* InGaZnO4 (amorphous, low density, 5.53 g/cm³), Zn atom (bonded to 4 O; 2.91 Å from the defect) at interstitial H (charge -1; as H on metal; nearest metals Zn at 1.6 Å, Zn at 1.7 Å, Zn at 2.9 Å, Zn at 3.1 Å and In at 3.3 Å): r²SCAN (remark: such values missed their lab check; a learned potential made the glass; usually not the lowest form at this charge) ⁶⁷Zn NQCC (C_Q) 22.4 MHz, electric field gradient asymmetry parameter 0.32
* amorphous In-Zn oxide (In:Zn = 1:3), Zn atom (bonded to 4 O; 3.99 Å from the defect) at an O vacancy holding one H (charge +1; as H on metal; the missing O was bonded to 1 In and 3 Zn; nearest metals Zn at 1.7 Å, In at 2.1 Å, Zn at 2.2 Å, Zn at 2.5 Å and Zn at 3.1 Å): r²SCAN (remark: such values missed their lab check; a learned potential made the glass) ⁶⁷Zn NQCC (C_Q) 27.5 MHz, electric field gradient asymmetry parameter 0.58
* amorphous In-Ga-Zn oxide (In:Ga:Zn = 1:1:4), Zn atom (bonded to 4 O; to 5 O without the defect; 3.81 Å from the defect) at interstitial H (charge -1; as a hydroxyl; nearest metals Zn at 2.5 Å, Zn at 2.6 Å, In at 2.7 Å, In at 2.8 Å and Zn at 2.9 Å): HSE06 on r²SCAN geometries (remark: such values missed their lab check; a learned potential made the glass; it may ionize in a larger cell; metals trap two of the electrons, and in HSE06 such forms are almost never as stable as charge +1; the sign means little, as η is near 1) ⁶⁷Zn NQCC (C_Q) -15.3 MHz